We ran DFT-PBEsol on the band of the O-H stretch of weakly hydrogen-bonded OH bonded to Si (one mode per cell) at the reacting site before the step O-H* + O-Ru(EtCp)* → (O)2Ru* + EtCpH (earlier: Ru(EtCp)(dmpd) binds at O-H and loses dmpd as Hdmpd; dmpd = 2,4-dimethylpentadienyl) on amorphous SiO2 with 4.1 OH per nm² (1.5 nm² cell) (remark: not checked against measurements; one small patch, and a learned potential made the glass) and found that its out-of-plane IR intensity per cell is 0.4 km/mol.
When the band of the scissor of CH2 bonded to Al and C (2 modes per cell) at the reacting site after the step O-H* + AlEt3 → O-AlEt2* + C2H6 on hydroxylated monoclinic HfO2(-111), with 2.3 terminal OH and 2.3 bridging OH per nm² (1.3 nm² cell) is calculated with DFT-PBEsol (remark: not checked against measurements; the product may have lower forms; rough, from few k-points), the infrared intensity per cell, sum of the two in-plane polarizations is 2.8 km/mol.
We ran rev-vdW-DF2 on the band of the Si-P stretch of PH2 bonded to Si (mixed with the motion of the slab's own bonds; one mode per cell) at the reacting site after the step PH3(g) → PH2* + H* (at the two atoms of one dimer (bare Si and bare Si)) on clean Si0.75Ge0.25(001)-(2×1) surface (2.4 nm² cell) (remark: not checked against measurements; the product may have lower forms) and found that its out-of-plane IR intensity per cell is 2.1 km/mol.
We ran DFT-PBEsol on the band of the bend of CH bonded to two C and Ir (mixed with the C-C stretch of CH bonded to two C and Ir; the highest in wavenumber of 5 such; 2 modes per cell) at the reacting site after the step RuCp2 → Ru(C5H5)* + C5H5* on bare Ir(111) (1.0 nm² cell) (remark: not checked against measurements; the product may have lower forms) and found that its out-of-plane IR intensity per cell is 0.1 km/mol.
We ran r2SCAN+rVV10 on the band of the wag of SiH2 bonded to C and Si (mixed with the rock of CH3 bonded to Si; Si-C stretch of CH3 bonded to Si; one mode per cell) at the reacting site after the step SiH3CH3(g) → SiH2CH3* + H* (at the two atoms of one dimer (bare Si and bare Si)) on pristine Si(001)(2×1) (2.4 nm² cell) (remark: not checked against measurements; the product may have lower forms) and found that its out-of-plane IR intensity per cell is 7.6 km/mol.
When the band of the antisymmetric N-C stretch of CH3 bonded to N (mixed with the rock of CH3 bonded to N; one mode per cell) at the reacting site before the step NMe2* → NMe* + CH3* (earlier: NMe2 is adsorbed alone) on bare Ru(0001) (1.0 nm² cell) is calculated with DFT-PBEsol (remark: not checked against measurements), the out-of-plane IR intensity per cell is 0.1 km/mol.
We ran DFT-PBEsol on the band of the bend of GeH bonded to three Ge (4 modes per cell) beside the reacting site before the step BH3(g) → BH2* + H* (at two bonded surface atoms (bare Ge and bare Ge)) on otherwise H-covered Ge(110) (1.4 nm² cell) (remark: not checked against measurements) and found that its out-of-plane IR intensity per cell is 1.9 km/mol.
We ran DFT-PBEsol on the band of the Zn-S stretch of SH bonded to Hf and Zn (mixed with the antisymmetric Hf-Cl stretch of Cl bonded to Hf; 2 modes per cell) at the reacting site after the step S-H* + HfCl4 → S-HfCl3* + HCl on H2S-covered zinc-blende ZnS(110) (one molecule per topmost Zn, degree of dissociation into SH and H equal to 1/3) (1.2 nm² cell) (remark: not checked against measurements; the product may have lower forms; rough, from few k-points) and found that its infrared intensity per cell, sum of the two in-plane polarizations is 190 km/mol.
When the band of the umbrella of CH3 bonded to N (mixed with the antisymmetric deformation of CH3 bonded to Si; 2 modes per cell) at the reacting site after the step SiMe3(NMe2) → SiMe3* + NMe2* on bare Cu(111) (0.9 nm² cell) is calculated with r2SCAN+rVV10 (remark: not checked against measurements; the product may have lower forms), the out-of-plane IR intensity per cell is 0.6 km/mol.
When the band of the C-C stretch of CH bonded to two C, Mo and Pt (mixed with the bend of CH bonded to two C and three Mo; skeletal bend at CH bonded to two C and three Mo; the lower in wavenumber of 2 such; one mode per cell) at the reacting site after the step Pt(MeCp)Me3 → Pt(MeCp)Me2* + Me* on uncovered (110) face of molybdenum (1.1 nm² cell) is calculated with rev-vdW-DF2 (remark: not checked against measurements; other bonds also changed, which the equation doesn't show; the product may have lower forms), the out-of-plane IR intensity per cell is 1.3 km/mol.
We ran DFT-PBEsol on the band of the P-Zn stretch of Zn bonded to C and P (mixed with the motion of the slab's own bonds; one mode per cell) at the reacting site after the step Zn(CH3)2(g) + H* → ZnCH3* + CH4(g) (at a surface P atom; with one H on each dimer) on H-covered In0.5Ga0.5P(001)-2×2 (1.3 nm² cell) (remark: not checked against measurements; the product may have lower forms; rough, from few k-points) and found that its infrared intensity per cell, sum of the two in-plane polarizations is 56 km/mol.
We ran DFT-PBEsol on the band of the rock of CH3 bonded to N (the 3rd highest in wavenumber of 4 such; one mode per cell) at the reacting site before the step O-H* + O-SiMe2(NMe2)* → (O)2SiMe2* + HNMe2 (earlier: SiMe2(NMe2)2 binds at O-H and loses NMe2 as HNMe2) on a-InGaZnO4 surface at a coverage of 6.9 OH/nm² (1.2 nm² cell) (remark: not checked against measurements; one small patch, and a learned potential made the glass) and found that its out-of-plane IR intensity per cell is 3.9 km/mol.